Calculations on Hf₀.₅Zr₀.₅O₂ (polar orthorhombic, No. 29) doped with La and Ta on 6.25% and 6.25% of the cation sites respectively (stress-free, Hf₁₄Zr₁₄La₂Ta₂O₆₄ SQS supercell, one configuration) with HSE06 (remark: not checked against measurements) yield a calculated bandgap energy (counting any defect levels) of 5.3 eV.

With LAK on r2SCAN geometries, we obtain for an O atom (bonded to 2 In, 1 Ga and 1 Zn; 3.21 Å from the defect) at an O vacancy (charge 0; the missing O was bonded to 2 In, 1 Ga and 1 Zn; nearest metals Zn at 1.5 Å, In at 1.9 Å, Ga at 2.1 Å, In at 3.0 Å and Ga at 3.6 Å) in a-InGaZnO₄ (cooling rate 3 K/ps) (remark: such values missed their lab check; a learned potential made the glass; includes a lasting rearrangement of the glass) a ¹⁷O QCC (C_Q) of 3.62 MHz.

Calculations on fcc iridium(111) electrodes sandwiching roughly 10 Å of melt-quenched Ta₂N (lowest total energy among 3 small samples, order bottom to top, close-packed directions parallel, twinned leads) with r2SCAN + Landauer transport (remark: this method missed its lab check on sharp joins of pure metals; a learned potential made the glass) yield a resistance-area product of 3.51 fΩ m², an average reflection probability R of 87.0 % and a ballistic Landauer conductance per unit area of 0.2480 ×10¹⁵ S/m².

With rev-vdW-DF2, we obtain for the reaction Ir(C2H4)2Cp(g) + AlI3(g) + 1/2 H2(g) → IrAl(s) + CpH(g) + 2 C2H4(g) + 3/2 I2(g) (remark: this method missed its lab check, putting depositions too far uphill) a reaction energy without zero-point or thermal corrections of 0.81 eV, a Δ_rG at 200 °C, p_i = 1 bar for every gas of -0.63 eV, a Δ_rG at 300 °C, p_i = 1 bar for every gas of -0.92 eV and a Δ_rG at 400 °C, p_i = 1 bar for every gas of -1.20 eV.

Calculations on the fragmentation of gaseous NbO₂Br⁺ to NbOBr⁺ and a neutral O atom with ωB97M-V//ωB97X-D3(BJ) (remark: not checked against measurements) yield a dissociation energy at 0 K of 3.74 eV.

Calculations on the exchange of a solute Si atom with a neighboring Ru vacancy in Ru (space group P6₃/mmc, hexagonal) (migration path of 2.7 Å, initial-to-final site vector (1, 1, 0) in crystal coordinates) with r2SCAN + a wind-force scattering model (remark: this method missed its lab check; its sign is often wrong in transition metals) yield an electromigration wind-force coefficient K, Z*_wind × ρ, with j parallel to the jump vector (negative = force in the direction of electron flow) of 98 μΩ cm.

With PBEsol, we obtain for Ta on Pt's site in Pt (space group Fm-3m) (remark: this method missed its lab check) a relaxation volume ΔV_rel of 1.6 Å^3, a slope of the defect formation energy versus biaxial strain in the (111) plane (tensile positive) of -22 meV/% and a ∂E_form/∂ε for [100] uniaxial loading with free lateral relaxation, tensile strain positive of -5 meV/%.

Calculations on the reaction Ge2H6(g) + H* → GeH3* + GeH4(g) (exchange with a surface group; the molecule's Ge atom gives one of its own H atoms to the leaving group, and takes the surface's) at a surface Si atom at a step's edge on H-terminated Si(001)-(2×1) stepped surface whose SB step edges are not rebonded (surface cell area 4.73 nm²) with transition-state theory on ωB97M-V//r2SCAN+rVV10 (remark: not checked against measurements) yield a base-10 logarithm of the per-site rate (s⁻¹, per free site) of barrier crossing from the gas at 1 Torr and 400 °C of -6.6, a base-10 logarithm of the per-site rate (s⁻¹, per free site) of barrier crossing from the gas at 1 Torr and 600 °C of -4.3, a base-10 logarithm of the per-site rate (s⁻¹, per free site) of barrier crossing from the gas at 1 Torr and 800 °C of -2.8, a base-10 logarithm of the per-site rate (s⁻¹, per free site) of barrier crossing from the gas at 1 Torr and 1000 °C of -1.8, a base-10 logarithm of the rate constant (s⁻¹) at 400 °C, with the adsorbed state as the initial state of 1.1 and a base-10 logarithm of the rate constant (s⁻¹) at 600 °C, with the adsorbed state as the initial state of 3.9.

With HSE06 on r2SCAN geometries, we obtain for an H atom (of a hydroxyl; nearest O at 1.019 and 1.54 Å; its O has Zn at 2.03 Å (which has 4 O), In at 2.16 Å (5 O), In at 2.41 Å (6 O)) at interstitial H (charge +1; as a hydroxyl; nearest metals Zn at 2.4 Å, Zn at 2.4 Å, In at 2.7 Å, In at 2.8 Å and In at 2.8 Å) in amorphous InGaZnO_x (In/Ga/Zn molar ratio 2/1/3) (remark: such values missed their lab check, which had only other elements; a learned potential made the glass) a NQCC C_Q for ²H of 0.151 MHz and a quadrupolar asymmetry parameter η_Q of 0.08.

With scalar-relativistic r2SCAN, we obtain for an isolated system of one neutral cobalt atom and one neutral arsenic atom (spin-polarized (unrestricted), lowest state found) a ⟨S^2⟩ at 2 Å separation of 6.06.

Calculations on Te-site As at the (111) ISF in CdTe (space group F-43m, cubic) (in the q = -1 charge state) with PBEsol on r2SCAN geometries (remark: not checked against measurements) yield a dopant segregation energy at the site closest to the fault plane, taken from the side of the polar fault with the lower dopant energy, negative values meaning segregation is favored of 0.028 eV and a dopant segregation energy at the most favorable site near the fault, taken from the side of the polar fault with the lower dopant energy, negative values meaning segregation is favored of 0.009 eV.

Calculations on the reaction O-H* + Hf(NEtMe)4 → O-Hf(NEtMe)3* + HNEtMe (Hf(NEtMe)4 = tetrakis(ethylmethylamido)hafnium) at a full inhibitor layer of bis(dimethylamino)dimethylsilane (bound by SiMe2(NMe2)2 + H* → SiC4H12N* + C2H7N; 2.1 per nm²) on amorphous SiO2 with 4.1 OH per nm² (1.45 nm² cell, gas at 10 Pa) with transition-state theory on HSE06-D3(BJ)//r2SCAN+rVV10 (remark: not checked against measurements; from a constrained structure, not a true saddle; one patch of a glass that a learned potential made; the slab has a lower form; with estimated vibrations) yield an Arrhenius activation energy at 250 °C, relative to the adsorbed state of 0.91 eV, a decadic logarithm of the rate coefficient in s⁻¹ for reaction out of the adsorbed state at 250 °C of -0.1, a lg(k_rev/s⁻¹), T = 250 °C of 3.2 and a log10 of the reaction probability at 250 °C of -13.3.

With transition-state theory on HSE06-D3(BJ)//r2SCAN+rVV10, we obtain for bis(tert-butylimido)bis(dimethylamido)molybdenum adsorbed on a full inhibitor layer of ethanol (bound by EtOH + OH* → C2H5O* + H2O; 5.4 per nm²), less one molecule per cell, on amorphous Al₂O₃ surface bearing 7.2 OH groups per nm² (surface cell area 1.11 nm², p = 10 Pa) (remark: not checked against measurements; crowded by its periodic images; one patch of a glass that a learned potential made; the slab has a lower form; with estimated vibrations) a log10 θ_eq of the intact molecule at 250 °C, neglecting reactions of -6.0.

With r2SCAN on r2SCAN+rVV10 geometries, we obtain for a C atom (in C6H17N3Si; bonded to 3 H and N; C-N 1.45 Å) of reacted SiH(NMe2)3 (split into C6H18N3Si (on W) and H (on W)) on bare W(110) (coverage 0.88 per nm²) (remark: other products may be lower; the hole is probably overscreened in this small cell) a final-state partial charge on C from Bader analysis, including the charge of the core hole of -0.76 e and an adsorbate Bader electron gain in the core-hole state (overstates charge transfer) of 0.50.

Calculations on an adlayer of NO on Al/Sc-terminated Al3Sc(111) (1.16 nm² cell) with rev-vdW-DF2 (remark: at best metastable in rev-vdW-DF2) yield a φ (coverage 6.9 nm⁻²) of 6.31 eV and a layer-averaged Bader charge of the adsorbates at a surface density of 6.9 nm⁻² of -2.17 e.

Calculations on CH₃F on N-terminated ε-TaN(10-11) with rev-vdW-DF2 (remark: this method missed its lab check) yield an energy of adsorption (negative = exothermic) of -0.83 eV and a ΔE_f (vs. CH₄(g), HF(g), H₂(g)) of 0.28 eV.

With rev-vdW-DF2, we obtain for solid Ti(C5H4SiMe3)(C7H7) (C5H4SiMe3 has SMILES C[Si](C)(C)c1cc[cH-]c1, C7H7 has SMILES C1=CC=C[CH-]C=C1) (molecular crystal, P21/c symmetry, primitive-cell Z = 4, hypothetical structure with the Zr analogue as template) (remark: this method missed its lab check on differences between like compounds) a zero-point energy contribution to the sublimation enthalpy of -3.8 kJ mol⁻¹.

Calculations on Si in place of one Ti atom 1.3 Å below the Si-terminated C49-TiSi2(021) surface (axes a < c < b, Si relaxes off the site) with rev-vdW-DF2 (remark: this method missed its lab check on pure metals; the real surface would probably be partly covered by its own adatoms) yield an energy to replace one titanium atom with silicon using the elemental solids as reservoirs of 2.90 eV.

Calculations on a Zn atom (bonded to 4 O; 3.98 Å from the defect) at an O vacancy holding two H (charge +2; as one H on metal and a hydroxyl; the missing O was bonded to 1 In and 3 Zn; nearest metals Zn at 2.0 Å, Zn at 2.3 Å, Zn at 2.4 Å, In at 2.4 Å and Zn at 3.2 Å) in amorphous In-Zn-O with In:Zn = 1:3 with r2SCAN (remark: not checked against measurements; a learned potential made the glass; without the cell's charged background, about 0.2 eV higher per unit of positive charge; with the core hole its sign may differ) yield a Zn 1s XPS binding energy shift (initial-state approximation) referenced to the mean of all Zn sites in the defect-free film of 0.35 eV and an initial-state Zn 1s core-level shift (CLS) from the same atom's binding energy in the pristine structure of 0.50 eV.

Calculations on aqueous complex formation ([Cu(H₂O)₆]^2+ + C₄H₁₃N₃ = [Cu(C₄H₁₃N₃)(H₂O)₂]^2+ + 4 H₂O) (ligand, in any protonation state: diethylenetriamine) with ωB97M-V/SMD//B3LYP-D4 with 12 explicit outer waters (remark: this method missed its lab check; the method's mean absolute error on like measurements is 1.8 log units) yield a log10 of the association constant at 25 °C of 20.4 and a standard Gibbs free energy change for the reaction at 25 °C of -116.3 kJ mol⁻¹.

Calculations on the process H₂O + Si(SiH₃)(OSiH₃)₃ → Si(OH)(OSiH₃)₃ + SiH₄ in the aqueous phase (1 M undissociated species in pure water, implicit solvent only) with r2SCAN-D4/SMD//B3LYP-D4 (remark: checked against only a few measurements) yield a free energy of reaction ΔG_r (T = 25 °C) of -121.0 kJ mol⁻¹.

Calculations on a C atom (in C5HF6O2; bonded to O and 2 C; one of 2 alike) of reacted hexafluoroacetylacetone (enol) (split into C5HF6O2 (on Hf) and H (on O)) on amorphous HfO₂ bearing 6.7 OH groups per square nanometer (adsorbed at an areal density of 0.84/nm²) with HSE06 ΔSCF on r2SCAN+rVV10 geometries (remark: its lab check passed, but had no case like this; one small patch, and a learned potential made the glass; other products may be lower; less sure, as electrons probably drifted into a level that the hole pulls down) yield a C 1s core-level binding energy (CLBE, from the surface's pre-adsorption vacuum level, aligned to one measured peak) of 292.26 eV.

Calculations on H₃PO₄-promoted hydrolytic cleavage of the Si–O bond of SiF₃-OSi(NH₂)₃ (a cluster representing silicon oxynitride) in water (3 added explicit waters, c(etchant) = 1 mol/L, along the associative path) with r2SCAN-D4/SMD//B3LYP-D4 (remark: this method missed its lab check; the change with temperature is unreliable) yield a common logarithm of the transition-state theory (TST) rate per bond per second in 1 molar etchant at 80 °C of 8.1 and a common logarithm of the transition-state theory (TST) rate per bond per second in 1 molar etchant at 160 °C of 8.9.

Calculations on Pbcn-phase Hf₀.₅Zr₀.₅O₂ with Lu and Nb substituting 12.5% and 12.5% of the cations, respectively (stress-free, Hf₁₂Zr₁₂Lu₄Nb₄O₆₄ SQS supercell, one configuration) with r2SCAN+rVV10 yield a cell volume normalised by the number of cation sites of 36.78 Å^3.